Relaxed structures from a DFT study of interstitial In near the interface of amorphous HfO2 on amorphous InGaZn4O7

They can include metastable forms and reference structures, such as a clean host or a free molecule. Learned potentials proposed many of the starting structures, and made any amorphous part.

A periodic cell (Ga11Hf40In12O157Zn44, charge +2, net moment 1 μB), relaxed in r2SCAN:
264
Lattice="11 0 0 0 11 0 0 0 26.5684" pbc="T T T"
O 4.418 8.605 0.126
O 10.973 7.123 0.558
O 2.972 6.466 0.655
In 1.535 2.51 0.853
O 6.799 8.968 0.897
O 9.733 9.501 0.868
Zn 0.17 10.792 1.037
Zn 7.345 7.101 1.103
O 6.178 5.54 1.308
Zn 2.862 8.362 1.397
O 1.877 9.961 1.441
Zn 5.886 1.794 1.473
O 1.337 4.468 1.492
O 5.177 10.97 1.544
In 8.003 10.516 1.574
O 10.89 1.573 1.987
Zn 4.415 5.949 1.951
Zn 3.329 0.028 2.176
Zn 10.172 7.923 2.174
O 7.797 1.449 2.269
O 2.634 1.83 2.5
Zn 5.565 9.141 2.466
O 5.399 3.237 2.646
O 8.922 4.113 2.594
Zn 6.951 4.339 2.644
Ga 9.316 2.347 2.7
O 8.425 7.233 2.772
O 4.282 7.788 2.823
Zn 1.446 5.123 3.271
O 3.434 5.411 3.611
O 0.099 6.472 3.643
O 7.051 9.946 3.575
Zn 0.97 1.806 3.726
In 3.712 3.185 3.775
O 10.249 9.127 3.906
O 3.955 10.505 4.032
In 9.074 5.658 4.067
Zn 5.747 0.162 4.4
O 9.93 1.824 4.442
Zn 8.203 8.639 4.399
O 1.701 3.484 4.48
Ga 3.626 7.095 4.458
O 2.168 8.317 4.54
O 7.131 4.817 4.581
Zn 10.103 10.898 4.685
Ga 0.387 7.904 4.771
O 1.228 0.248 5.099
O 4.989 1.985 5.052
Ga 2.688 9.992 5.191
Zn 6.341 3.295 5.354
O 8.237 7.16 5.65
O 10.012 4.883 5.838
O 4.911 7.22 5.803
Zn 9.5 2.985 6.005
Zn 1.022 4.563 6.022
Zn 6.582 6.085 6.016
O 8.872 10.355 6.09
O 2.229 6.037 6.327
O 5.927 10.734 6.402
O 0.035 7.911 6.575
Ga 1.143 1.23 6.687
O 7.722 2.319 6.675
Zn 4.635 1.245 6.792
O 5.415 4.479 6.828
Zn 5.251 8.893 6.833
Ga 7.614 0.397 6.914
O 0.313 2.828 6.921
O 3.174 9.389 6.919
Zn 3.97 5.694 7.052
In 9.435 6.495 7.268
O 2.822 1.024 7.441
Zn 10.073 9.482 7.366
Zn 1.893 7.624 7.534
O 0.183 0.074 7.781
O 7.648 5.445 8.031
In 6.692 3.519 8.272
O 6.262 8.249 8.398
O 5.222 1.989 8.519
Ga 2.588 10.346 8.529
O 7.661 0.17 8.73
Zn 0.315 3.654 8.732
O 10.675 5.494 8.664
O 3.555 6.875 8.707
O 9.357 8.291 8.795
O 2.237 3.828 8.931
O 1.508 8.889 9.047
Zn 3.258 2.236 9.175
Ga 0.177 0.772 9.496
Zn 5.756 0.471 9.616
In 6.62 6.404 9.584
Zn 4.583 8.31 9.613
O 4.165 10.212 9.644
O 10.32 2.35 9.832
O 1.965 0.689 9.88
In 7.673 9.285 9.86
In 2.969 5.388 10.001
Zn 8.378 1.321 10.347
O 7.335 3.047 10.347
O 5.174 4.968 10.318
Ga 10.094 5.849 10.319
In 10.847 8.823 10.352
O 10.034 10.764 10.47
O 8.311 6.073 10.893
O 6.135 8.048 10.943
O 4.01 2.012 11.027
O 6.976 0.035 11.128
O 0.363 6.946 11.209
Zn 5.589 3.083 11.255
O 10.295 4.429 11.547
Zn 8.276 4.2 11.612
O 8.921 8.771 11.582
In 3.29 10.999 11.561
Zn 10.654 2.527 11.807
O 3.767 7.188 11.894
O 2.611 4.651 11.958
O 1.55 9.837 12.036
Zn 2.038 7.999 12.11
Zn 4.593 5.454 12.192
Zn 9.296 10.538 12.333
Zn 2.74 2.667 12.43
O 9.07 1.498 12.542
Zn 8.121 7.336 12.571
Ga 5.194 8.168 12.656
O 4.762 9.941 12.671
Zn 10.79 5.792 12.849
O 0.98 1.865 13.006
Zn 6.461 10.928 13
O 5.266 3.916 13.113
O 6.369 6.91 13.436
O 3.682 1.076 13.526
O 8.189 4.151 13.554
Zn 1.002 10.858 13.727
O 1.477 7.238 13.801
O 6.571 1.696 13.917
O 9.447 6.659 13.949
Ga 8.308 2.337 14.034
In 2.257 5.243 13.95
O 10.164 9.935 14.001
Zn 6.463 4.969 14.193
O 7.158 9.491 14.235
O 2.814 3.288 14.403
O 0.23 4.63 14.442
Zn 10.712 8.071 14.451
Hf 4.761 2.374 14.703
O 4.515 8.302 14.722
Zn 4.098 10.428 14.652
Hf 0.87 2.651 15.027
O 2.211 9.884 14.999
O 9.75 2.626 15.291
Hf 9.271 5.007 15.377
Hf 6.49 7.819 15.54
Hf 2.636 7.945 15.533
Hf 8.717 10.094 15.463
O 0.771 0.82 15.627
O 2.954 5.943 15.74
O 7.317 5.912 15.653
O 4.837 0.81 16.048
O 4.983 3.921 16.054
O 0.648 8.027 16.197
O 8.452 8.245 16.167
O 7.777 0.689 16.253
O 7.905 3.732 16.285
O 1.712 3.357 16.775
O 10.159 9.951 16.815
O 9.803 5.939 17.04
O 5.405 6.692 17.027
O 5.972 9.224 16.965
Hf 1.227 10.344 16.972
Hf 3.309 4.668 17.274
O 2.916 8.872 17.298
Hf 8.732 2.159 17.397
Hf 6.59 4.834 17.469
Hf 5.93 0.161 17.634
Hf 10.157 7.911 17.578
O 2.015 0.765 18.072
O 10.203 3.532 18.156
Hf 4.523 8.009 18.243
O 10.298 1.037 18.266
Hf 0.931 2.346 18.52
O 7.325 3.072 18.507
O 4.899 4.347 18.541
O 3.043 6.321 18.472
O 0.409 9.332 18.747
O 7.672 0.524 18.774
O 7.721 5.964 18.779
O 8.777 8.712 18.919
O 4.84 9.988 18.939
O 5.176 1.566 19.205
O 2.351 3.879 19.163
O 0.172 6.696 19.176
Hf 9.567 5.147 19.262
Hf 9.449 10.629 19.542
O 5.636 7.487 19.861
Hf 4.229 3.294 20.134
Hf 1.826 5.72 20.148
Hf 7.693 7.735 20.313
Hf 7.26 2.089 20.404
O 0.702 2.064 20.522
Hf 1.177 8.936 20.525
Hf 4.431 0.056 20.555
O 8.666 3.757 20.557
O 2.462 10.448 20.588
O 2.725 7.603 20.743
O 9.054 1.211 20.774
O 10.981 4.697 20.783
O 9.005 6.467 20.991
O 5.916 3.494 21.147
O 10.905 10.449 21.076
O 3.421 1.746 21.215
O 3.526 4.967 21.245
O 8.39 9.584 21.258
O 6.254 0.534 21.381
Hf 10.095 2.793 21.597
Hf 4.72 7.433 21.723
Hf 1.645 0.842 21.9
O 4.744 9.507 21.88
O 10.994 8.008 22.057
O 6.745 8.04 22.172
O 1.406 5.923 22.363
Hf 10.201 5.931 22.545
O 5.783 5.932 22.631
O 7.803 2.521 22.685
Hf 6.631 10.073 22.723
O 1.682 3.15 22.904
Hf 9.931 9.901 22.866
O 10.858 1.176 22.978
Hf 6.556 4.113 23.023
O 1.643 9.727 22.973
Hf 2.888 4.6 23.177
O 10.297 3.966 23.256
O 3.606 7.34 23.399
O 8.279 5.499 23.486
Hf 1.569 7.706 23.476
O 8.319 10.906 23.566
O 4.622 3.512 23.655
O 2.462 0.966 23.797
O 8.88 8.276 23.772
Hf 7.134 7.117 24.11
O 5.739 0.619 24.214
Hf 0.501 2.476 24.547
O 10.969 6.738 24.484
O 6.088 8.922 24.502
Hf 7.759 1.516 24.666
O 10.812 9.7 24.75
Hf 4.1 1.887 24.874
O 2.452 5.69 24.851
O 7.194 3.581 25.003
Zn 9.133 4.167 24.963
Hf 1.879 10.434 25.012
O 9.542 2.101 25.154
O 5.63 6.114 25.244
O 2.162 8.419 25.296
O 2.398 2.953 25.546
Hf 3.934 7.145 25.476
Hf 9.875 8.122 25.657
O 3.689 0.042 25.804
O 10.975 4.125 25.774
O 8.211 7.028 25.915
O 0.853 0.897 26.041
Hf 5.575 10.184 26.072
O 7.291 0.376 26.303
Zn 5.913 4.4 26.274
O 5.109 2.61 26.421
Hf 1.11 5.642 26.434

A periodic cell (Ga11Hf40In12O157Zn44, charge +3), relaxed in r2SCAN:
264
Lattice="11 0 0 0 11 0 0 0 26.5684" pbc="T T T"
O 4.36 8.553 0.155
O 10.883 7.101 0.607
O 2.889 6.471 0.69
In 1.51 2.527 0.77
O 6.738 8.947 0.943
O 9.684 9.496 0.921
Zn 7.306 7.092 1.149
Zn 0.129 10.792 1.061
O 6.143 5.53 1.296
Zn 5.878 1.755 1.416
O 1.345 4.446 1.472
Zn 2.818 8.349 1.491
O 1.82 9.945 1.484
O 5.145 10.944 1.542
In 7.957 10.494 1.62
O 10.871 1.584 1.969
Zn 4.407 6.003 1.968
Zn 3.294 0.032 2.14
Zn 10.146 7.952 2.225
O 7.79 1.433 2.315
O 2.636 1.855 2.4
O 5.421 3.222 2.552
O 8.92 4.122 2.616
Zn 5.513 9.121 2.566
Ga 9.308 2.353 2.724
Zn 6.947 4.347 2.652
O 8.405 7.244 2.792
O 4.216 7.776 2.875
Zn 1.48 5.145 3.227
O 3.458 5.383 3.598
O 0.125 6.478 3.645
O 7.04 9.936 3.595
Zn 0.993 1.826 3.655
In 3.744 3.191 3.691
O 10.264 9.147 3.922
O 3.995 10.562 3.99
In 9.07 5.684 4.091
Zn 5.791 0.256 4.34
O 1.738 3.479 4.428
O 9.972 1.867 4.465
O 2.191 8.337 4.545
Zn 8.212 8.671 4.462
O 7.125 4.865 4.575
Ga 3.604 7.011 4.594
Zn 10.16 10.936 4.671
Ga 0.416 7.924 4.761
O 5.039 2.049 4.993
O 1.279 0.289 5.051
Ga 2.735 10.013 5.137
Zn 6.384 3.347 5.395
O 8.304 7.173 5.666
O 5.054 7.353 5.683
O 10.08 4.938 5.844
Zn 1.07 4.647 5.89
Zn 9.58 3.047 6.048
Zn 6.559 6.137 6.025
O 8.918 10.39 6.066
O 2.394 6.076 6.193
O 6.019 10.837 6.355
Ga 1.204 1.33 6.603
O 0.127 7.919 6.575
Zn 5.403 8.976 6.646
Zn 4.688 1.297 6.724
O 7.786 2.408 6.682
O 5.412 4.501 6.817
Ga 7.705 0.497 6.878
O 0.456 2.958 6.916
O 3.284 9.461 6.856
Zn 3.767 5.298 7.342
In 9.515 6.532 7.299
Zn 10.201 9.553 7.304
O 2.877 1.117 7.368
Zn 2.027 7.667 7.488
O 0.183 0.238 7.702
O 7.707 5.473 7.95
In 6.656 3.62 8.325
O 6.401 8.314 8.252
Ga 2.678 10.436 8.428
O 5.27 2.022 8.457
O 7.752 0.271 8.698
Zn 0.657 3.868 8.681
O 3.547 6.877 8.719
O 9.421 8.371 8.704
O 2.63 4.121 8.783
O 10.728 5.563 8.759
O 1.546 9.023 8.893
Zn 3.34 2.336 9.129
Zn 4.671 8.346 9.288
Ga 0.288 0.908 9.425
Zn 5.808 0.523 9.52
In 6.779 6.436 9.522
O 4.257 10.235 9.526
In 7.735 9.341 9.714
O 2.09 0.751 9.801
O 10.787 2.587 9.868
O 5.379 4.894 9.977
In 10.927 8.887 10.221
In 3.309 5.478 10.274
Zn 8.331 1.34 10.381
O 7.429 3.101 10.35
O 10.152 10.854 10.36
Ga 10.301 5.887 10.488
O 6.123 8.021 10.743
O 8.44 6.101 10.871
O 4.082 2.089 10.98
O 6.94 10.989 11.038
O 0.534 7.107 11.133
Zn 5.62 3.309 11.223
In 3.42 0.002 11.434
O 8.934 8.863 11.448
Zn 8.433 4.246 11.594
Zn 10.867 2.642 11.815
O 10.452 4.56 11.798
O 3.735 6.95 11.892
O 1.684 9.872 11.947
O 2.335 4.559 12.018
Zn 2.096 8.015 12.108
Zn 9.429 10.601 12.191
O 9.176 1.61 12.255
Zn 2.837 2.682 12.416
Ga 5.212 7.999 12.362
Zn 8.249 7.397 12.484
O 4.72 9.757 12.593
Zn 6.438 10.745 12.871
O 5.145 3.932 13.028
Zn 0.686 5.557 13.02
O 1.08 1.901 13.191
Zn 3.721 5.329 13.175
O 3.728 1.049 13.418
O 6.433 7.058 13.39
O 8.184 4.113 13.546
Zn 1.095 10.833 13.585
O 6.644 1.561 13.726
Ga 8.344 2.265 13.801
O 9.543 6.781 13.812
O 1.469 7.27 13.784
O 10.254 10.04 13.85
Zn 6.398 5.026 14.043
O 7.248 9.633 14.245
Zn 10.8 8.181 14.296
Hf 4.935 2.209 14.602
O 0.082 4.472 14.73
Zn 4 10.364 14.653
O 3.105 3.217 14.888
O 3.472 5.932 14.921
O 4.496 8.454 14.912
Hf 1.161 2.795 15.088
Hf 9.216 5.295 15.143
O 2.049 9.977 15.081
O 9.376 1.58 15.162
Hf 8.791 10.419 15.348
O 7.311 6.003 15.542
Hf 2.649 7.745 15.502
Hf 6.503 7.928 15.452
O 5.487 3.889 15.756
O 4.82 0.766 16.011
O 8.431 8.481 16.124
O 8.268 3.836 16.237
O 0.641 7.671 16.204
O 0.881 1.389 16.374
Hf 3.675 4.69 16.495
O 10.387 9.987 16.54
O 7.6 0.52 16.574
O 1.758 3.88 16.88
O 9.765 6.096 16.963
O 5.444 6.591 16.954
O 5.958 9.155 17.045
Hf 1.389 10.41 17.11
Hf 8.768 2.143 17.225
O 2.931 9.005 17.246
In 0.824 5.694 17.266
O 2.856 6.453 17.299
Hf 6.666 4.783 17.356
Hf 9.964 8.166 17.399
Hf 5.866 0.146 17.697
O 10.254 3.614 18.134
Hf 4.558 8.062 18.079
O 7.25 2.919 18.314
O 4.731 4.295 18.254
O 2.083 0.707 18.448
O 10.089 1.014 18.364
Hf 0.874 2.288 18.535
O 7.672 5.892 18.746
O 0.431 9.206 18.667
O 8.76 8.674 18.955
O 4.74 9.952 18.973
O 7.412 0.293 19.059
O 5.085 1.555 19.202
O 0.256 6.334 19.181
O 2.084 3.833 19.422
Hf 9.406 5.054 19.393
Hf 9.251 10.642 19.683
O 5.52 7.434 19.802
Hf 4.084 3.305 19.999
Hf 7.082 1.998 20.341
Hf 7.573 7.714 20.318
O 0.409 1.991 20.517
O 8.525 3.599 20.461
Hf 1.105 8.816 20.509
Hf 4.288 0.031 20.561
Hf 1.582 5.435 20.592
O 2.607 7.349 20.649
O 2.369 10.305 20.769
O 8.845 1.118 20.935
O 10.698 4.655 21.041
O 8.852 6.419 21.01
O 3.241 1.748 21.081
O 5.798 3.471 21.062
O 10.779 10.295 21.086
O 8.228 9.516 21.302
O 3.411 4.79 21.408
O 6.047 0.564 21.48
Hf 9.861 2.714 21.731
Hf 4.6 7.339 21.69
O 4.675 9.422 21.827
Hf 1.494 0.855 21.861
O 0.023 7.716 21.949
O 6.632 7.947 22.178
O 1.319 5.676 22.61
O 5.643 5.857 22.634
O 7.752 2.516 22.714
Hf 9.98 5.93 22.71
Hf 6.516 10.013 22.704
O 1.46 2.956 22.816
Hf 9.874 9.814 22.936
O 10.722 1.065 23.027
Hf 6.416 4.038 22.995
O 1.306 9.561 23.054
O 10.126 3.902 23.408
Hf 2.757 4.303 23.378
O 3.541 7.41 23.413
O 8.111 5.43 23.484
Hf 1.512 7.556 23.525
O 4.567 3.337 23.625
O 8.233 10.8 23.602
O 2.48 0.758 23.689
O 8.929 8.069 23.692
Hf 7.009 7.055 24.12
O 5.682 0.536 24.245
O 6.064 8.885 24.514
Hf 0.333 2.421 24.561
O 10.906 6.668 24.591
Hf 7.669 1.434 24.689
Hf 4.051 1.71 24.853
O 2.42 5.656 24.898
O 10.627 9.729 24.879
O 7.094 3.513 25.033
Hf 1.763 10.353 24.993
Zn 9.012 4.055 25.111
O 5.533 6.052 25.241
O 9.436 2.007 25.256
O 2.332 2.966 25.282
O 2.042 8.358 25.333
Hf 3.861 7.116 25.502
Hf 9.794 8.085 25.726
O 3.596 10.937 25.817
O 10.925 4.052 25.863
O 8.107 7.034 25.913
O 0.85 0.907 26.031
Hf 5.519 10.11 26.128
Zn 5.813 4.333 26.314
O 7.207 0.369 26.355
O 4.957 2.552 26.402
Hf 1.041 5.652 26.46

A periodic cell (Ga11Hf40In12O157Zn44, charge +3), relaxed in HSE06:
264
Lattice="11 0 0 0 11 0 0 0 26.5684" pbc="T T T"
O 4.349 8.586 0.156
O 10.903 7.135 0.598
O 2.896 6.498 0.672
In 1.545 2.538 0.798
O 9.69 9.527 0.912
O 6.729 8.97 0.959
Zn 0.151 10.814 1.074
Zn 7.319 7.117 1.157
O 6.146 5.56 1.305
Zn 5.901 1.776 1.436
O 1.368 4.465 1.456
Zn 2.823 8.372 1.498
O 1.826 9.966 1.534
In 7.958 10.503 1.62
O 5.146 10.972 1.56
O 10.905 1.616 1.971
Zn 4.411 6.044 1.976
Zn 3.3 0.056 2.181
Zn 10.162 7.964 2.229
O 7.834 1.435 2.298
O 2.661 1.884 2.42
O 5.444 3.235 2.576
O 8.932 4.134 2.63
Zn 5.514 9.149 2.591
Ga 9.332 2.371 2.72
Zn 6.956 4.379 2.665
O 8.429 7.247 2.795
O 4.209 7.803 2.885
Zn 1.499 5.161 3.213
O 3.477 5.403 3.6
O 7.057 9.951 3.597
Zn 1.009 1.854 3.679
In 3.767 3.217 3.7
O 0.139 6.489 3.654
O 10.279 9.158 3.932
O 4.009 10.563 4.016
In 9.085 5.692 4.101
Zn 5.799 0.26 4.372
O 1.764 3.511 4.416
O 9.993 1.88 4.455
Zn 8.234 8.672 4.453
O 7.147 4.872 4.583
Ga 3.612 7.023 4.61
O 2.197 8.346 4.579
Zn 10.172 10.95 4.692
Ga 0.422 7.93 4.772
O 5.038 2.075 5.006
O 1.303 0.308 5.067
Ga 2.744 10.02 5.158
Zn 6.399 3.361 5.421
O 8.325 7.176 5.669
O 5.072 7.376 5.672
O 10.091 4.948 5.846
Zn 1.083 4.656 5.885
Zn 9.601 3.05 6.05
Zn 6.569 6.149 6.017
O 8.929 10.421 6.081
O 2.417 6.082 6.195
O 6.036 10.853 6.366
Ga 1.222 1.329 6.627
O 0.124 7.915 6.579
Zn 4.696 1.309 6.735
O 7.804 2.416 6.693
Zn 5.406 8.986 6.674
O 5.438 4.52 6.835
Ga 7.713 0.509 6.909
O 0.482 2.962 6.902
O 3.299 9.484 6.873
In 9.521 6.53 7.306
Zn 10.194 9.551 7.309
O 2.887 1.12 7.397
Zn 3.777 5.298 7.36
Zn 2.033 7.671 7.497
O 0.202 0.23 7.706
O 7.723 5.479 7.967
In 6.68 3.63 8.331
O 6.401 8.325 8.279
O 5.298 2.038 8.452
Ga 2.68 10.437 8.455
O 7.76 0.266 8.718
Zn 0.657 3.879 8.674
O 3.555 6.886 8.728
O 9.412 8.379 8.71
O 2.639 4.126 8.792
O 10.734 5.582 8.769
O 1.542 9.028 8.893
Zn 3.35 2.335 9.131
Zn 4.677 8.353 9.325
Ga 0.295 0.894 9.427
In 6.787 6.447 9.518
Zn 5.774 0.545 9.556
O 4.239 10.232 9.566
In 7.732 9.355 9.733
O 2.085 0.735 9.828
O 10.747 2.572 9.793
O 5.391 4.912 9.978
In 10.922 8.883 10.202
O 7.43 3.095 10.345
In 3.329 5.498 10.267
Zn 8.312 1.317 10.423
O 10.194 10.843 10.394
Ga 10.305 5.908 10.498
O 6.122 8.004 10.753
O 8.443 6.11 10.852
O 4.11 2.05 10.953
O 6.917 10.98 11.036
O 0.514 7.142 11.135
Zn 5.613 3.303 11.198
O 8.934 8.893 11.447
In 3.389 10.957 11.475
Zn 8.409 4.266 11.581
Zn 10.811 2.634 11.724
O 10.43 4.556 11.772
O 3.727 6.955 11.912
O 2.355 4.573 11.956
O 1.691 9.832 12.058
Zn 2.035 7.952 12.22
O 9.175 1.562 12.285
Zn 2.828 2.678 12.33
Zn 9.554 10.569 12.254
Ga 5.219 7.97 12.38
Zn 8.257 7.414 12.455
O 4.754 9.728 12.627
Zn 6.484 10.719 12.879
O 1.096 1.99 12.99
O 5.131 3.88 13.014
Zn 0.7 5.39 13.05
Zn 3.689 5.31 13.161
O 3.72 0.996 13.372
O 6.477 7.05 13.371
O 8.134 4.079 13.521
O 6.681 1.53 13.755
Ga 8.375 2.244 13.831
O 9.538 6.757 13.766
Zn 1.181 10.696 13.783
O 1.49 7.031 13.865
O 10.26 9.967 13.959
Zn 6.313 5.018 14.058
O 7.285 9.621 14.278
Zn 10.823 8.067 14.375
Hf 4.913 2.172 14.508
Zn 4.1 10.243 14.62
O 0.031 4.353 14.747
O 2.998 3.13 14.801
O 4.582 8.317 14.948
Hf 1.028 2.529 14.96
Hf 9.179 5.256 15.034
O 3.75 5.787 14.953
O 2.295 9.591 15.031
O 9.531 1.726 15.199
Hf 6.548 7.928 15.423
Hf 8.828 10.364 15.431
O 7.257 5.974 15.526
Hf 2.713 7.53 15.546
O 1.087 0.705 15.581
O 5.434 3.773 15.783
O 4.804 0.752 15.952
O 8.507 8.447 16.134
O 0.666 8.049 16.205
O 8.233 3.893 16.268
Hf 3.506 4.403 16.413
O 7.61 0.65 16.481
O 9.867 6.145 16.728
O 10.255 10.074 16.826
O 1.6 3.317 16.874
Hf 1.375 10.126 16.921
O 2.404 6.007 16.999
O 5.496 6.7 17.047
O 6.077 9.315 16.997
Hf 8.714 2.213 17.236
Hf 6.593 4.841 17.317
In 0.583 5.168 17.302
O 2.994 8.677 17.342
Hf 10.035 8.081 17.468
Hf 5.887 0.289 17.627
Hf 4.777 8.246 18.086
O 1.858 0.643 18.165
O 10.247 3.687 18.187
O 4.628 4.313 18.192
O 7.222 3.003 18.346
O 10.069 1.165 18.38
Hf 0.84 2.224 18.659
O 7.696 5.929 18.699
O 0.491 9.091 18.721
O 4.771 10.121 18.921
O 7.45 0.398 18.993
O 8.771 8.711 18.99
O 0.128 6.269 19.115
O 5.084 1.645 19.201
O 2.032 3.91 19.381
Hf 9.317 5.077 19.495
Hf 9.25 10.682 19.643
O 5.583 7.548 19.849
Hf 4.07 3.393 19.981
Hf 7.067 2.046 20.338
Hf 7.601 7.803 20.376
O 8.481 3.621 20.541
Hf 4.303 0.124 20.551
O 0.403 2.025 20.61
Hf 1.517 5.497 20.561
Hf 1.136 8.902 20.554
O 2.574 7.381 20.699
O 2.376 10.427 20.712
O 8.833 1.149 20.927
O 3.203 1.82 21.014
O 5.776 3.521 21.068
O 10.67 4.676 21.093
O 8.823 6.446 21.055
O 10.76 10.35 21.078
O 8.219 9.588 21.304
O 3.355 4.823 21.386
O 6.045 0.623 21.479
Hf 4.603 7.41 21.702
Hf 9.821 2.721 21.794
O 4.667 9.494 21.81
Hf 1.509 0.89 21.919
O 0.006 7.768 21.968
O 6.624 8.027 22.227
O 1.298 5.718 22.601
O 5.646 5.906 22.602
O 7.737 2.545 22.748
Hf 9.982 5.96 22.742
Hf 6.483 10.084 22.742
O 1.468 2.973 22.882
Hf 9.856 9.867 22.927
Hf 6.41 4.09 23.001
O 1.36 9.618 22.998
O 10.728 1.084 23.073
Hf 2.748 4.358 23.35
O 10.113 3.929 23.441
O 3.541 7.444 23.41
O 8.102 5.472 23.507
Hf 1.508 7.6 23.508
O 4.554 3.399 23.641
O 8.22 10.841 23.619
O 2.548 0.787 23.683
O 8.922 8.121 23.707
Hf 7.017 7.114 24.138
O 5.679 0.583 24.252
O 6.043 8.933 24.534
Hf 0.32 2.469 24.614
O 10.913 6.709 24.588
Hf 7.655 1.475 24.715
O 10.67 9.735 24.838
Hf 4.055 1.773 24.883
O 2.417 5.693 24.883
O 7.086 3.553 25.036
Hf 1.789 10.396 24.969
Zn 8.996 4.095 25.136
O 5.534 6.099 25.231
O 9.421 2.046 25.286
O 2.327 2.983 25.345
O 2.059 8.408 25.305
Hf 3.858 7.157 25.495
Hf 9.811 8.127 25.726
O 3.597 10.989 25.831
O 10.908 4.098 25.877
O 8.122 7.082 25.92
O 0.858 0.923 26.027
Hf 5.508 10.145 26.16
Zn 5.817 4.381 26.319
O 7.2 0.39 26.366
O 4.986 2.587 26.419
Hf 1.052 5.675 26.457
